Computed values

According to r²SCAN+rVV10, the etch step (*Si)2Si(OH)2 + HF(g) → (*Si)SiF(OH)2 + *SiH (HF breaking the Si-Si back bond; once the site has reacted with 1 H2O) on Si(100) 2×1 with both atoms of every dimer bearing one H (A = 1.18 nm² per surface cell) has a zero-point vibrational energy correction to the barrier from the adsorbed state of -0.13 eV, a ZPE correction to the transition-state energy (vs. separated reactants) of -0.04 eV, a zero-point correction to the adsorption energy before reaction of 0.09 eV and a ΔZPE of reaction (separated reactants → product) of 0.03 eV.